Q: What does rVV10 give for TiZrSnS₆ (No. 8) (remark: doubtful: the cell and its end members may not have kept one structure)?
A: The ΔE_mix vs. C2/m TiSn₂S₆ and C2/m TiZr₂S₆ is 9.463 meV per atom.

Q: What does BEEF-vdW give for In₃Pb (No. 221)?
A: The lowest Γ-point phonon frequency excluding acoustic modes (imaginary reported as negative) is 44.19 1/cm.

Task: estimate the DFT (LDA) result for Y4BiAsO4 (Cmmm) (remark: doubtful: the cell and its end members may not have kept one structure).
Answer: ΔE_mix vs. I4/mmm Y₂BiO₂ and I4/mmm Y₂AsO₂ 11.26 meV per atom

Q: What does DFT (r2SCAN) give for Na₃AuSe₂ (No. 167) (remark: without LO-TO splitting)?
A: The highest phonon wavenumber at q = 0 (without LO–TO splitting) is 247 1/cm.

Task: estimate the hybrid DFT (HSE06) result for Zr₂TiV₃O₂ (No. 44) (remark: doubtful: the cell and its end members may not have kept one structure).
Answer: ΔE_mix vs. Cmmm ZrTi₂O and Cmmm ZrV₂O 45.47 meV per atom

Q: What does DFT (r2SCAN) give for ordered MgSe₀.₂₅Te₀.₇₅ (No. 121) ((001) plane strained biaxially by +1.6%) (remark: without LO-TO splitting)?
A: The highest phonon wavenumber at q = 0 (without LO–TO splitting) is 286 1/cm.

Q: What does DFT (r2SCAN) give for LiCuGa₂Se₂S₂ (No. 5)?
A: The directionally averaged hole effective mass (harmonic mean) is 0.688 mₑ, the ω_max(Γ) of the simulation cell is 397.9 1/cm and the ΔE_mix vs. I4̄ LiCuGa₂Se₄ and I4̄ LiCuGa₂S₄ is 5.831 meV per atom.

Q: What does DFT (r2SCAN) give for TaHfMo4 (P-3m1)?
A: The room-temperature resistivity is 10.3 micro-ohm cm.